{"formula": "rhombohedral barium cyanamide", "case": "Ca on the Ba site (CaBa), 1 in 12", "xc": "LDA", "remark": "doubtful: it includes the strain energy of another functional's geometry", "ΔE_sub [eV]": -0.16}
{"formula": "La2Rh3PtP4", "sg": "C222", "case": "neutral C interstitial, 30-atom cell", "xc": "r²SCAN+SOC", "average DOS within approximately ±0.4 eV of the Fermi level [states/eV per atom]": 0.368}